## Ba3CaSe4 (space group Cmmm), Sb substituting for Se (next to 5 Ba and 1 Ca), 1 in 16
TASK results
net spin moment of the cell: 1 μB
largest spin moment on one atom: 0.305 μB

## rubidium scandium telluride RbScTe₂ (space group R-3m), (11-20) face, film thickness 10.6 Å
r2SCAN results
surface energy: 0.4 J/m²